Q: What does r2SCAN+rVV10 give for the (10-1) surface of Sb3AsSe6 (P21/m) (ending in Se over Sb, from the bulk band edges)?
A: The electron affinity is 4.9 eV.